Simulation summary

We ran DFT (PBEsol) on a (010)-oriented surface of rhombohedral Pb₂Cd₂SnSe₅ in No. 166 (slab thickness = 8.4 Å) and found that its surface energy is 0.34 J/m².